Simulation summary

Task: estimate the rev-vdW-DF2 result for SiBr3 adsorbed on Si-terminated hexagonal MoSi2(10-11) (remark: the surface itself rearranges).
Answer: minimum Si-Si bond length between adsorbate and surface 2.36 Å, smallest bond length between Br of the adsorbate and Mo of the surface 2.80 Å, smallest bond length between Br of the adsorbate and Si of the surface 2.80 Å and longest Br-Si bond length in the adsorbate 2.45 Å

Task: estimate the rev-vdW-DF2 result for SiClCH3 adsorbed on Si-terminated C49-TiSi2(021) (axes a < c < b).
Answer: minimum Si-Si bond length between adsorbate and surface 2.41 Å, r(C–H) within the adsorbate 1.10 Å, r(C–Si) within the adsorbate 1.88 Å and r(Si–Cl) within the adsorbate 2.12 Å